crystal & case & functional & remark & result \\
\hline
TiI4* + AlCl3* -> AlCl3I* + TiI3* on Al-terminated Al3Ti (110) & - & RPBE//rev-vdW-DF2 & this method puts whole depositions too far uphill & reaction energy (each species adsorbed separately) 0.49 eV \\
reaction Ru(tmm)* + O* → Ru(CH2C(CH)CH2)* + OH* on Ru(0001) & tmm: trimethylenemethane & harmonic transition-state theory on optB88-vdW//rev-vdW-DF2 & the same calculation in rev-vdW-DF2 missed its lab check on barriers & log10 of the forward rate constant in s⁻¹ (200 °C, per site at unit coverages) -2.1; log10 of the forward rate constant in s⁻¹ (300 °C, per site at unit coverages) 0.5; log10 of the forward rate constant in s⁻¹ (400 °C, per site at unit coverages) 2.4; log10 of the backward rate constant in s⁻¹ (300 °C, per site at unit coverages) 3.0 \\
gaseous bis(cyclopentadienyl)dimethyltitanium (TiCp2Me2) & Ti atom (bonded to 12 C), isolated molecule & RPBE ΔSCF on r2SCAN+rVV10 geometries & less sure for a transition metal in a compound & core-level Ti 2p3/2 binding-energy shift (relative to Ti bonded to 4 Cl in gaseous TiCl4) -3.65 eV \\
hexafluoroacetylacetone (enol) adsorbed on chlorinated rutile TiO2(110), with 2.6 terminal Cl and 2.6 bridging Cl per nm² & intact molecule, surface coverage 0.87 nm^-2 & rev-vdW-DF2//r2SCAN+rVV10 & not checked against measurements; depends on the slab's thickness & adsorption energy (negative if bound) -0.89 eV \\